Formula	Space group	System	Theory	Calculated electronic band gap [eV]
ScInN2	P4/mmm	(110) surface, 9.1 Å film	DFT-PBE	0.18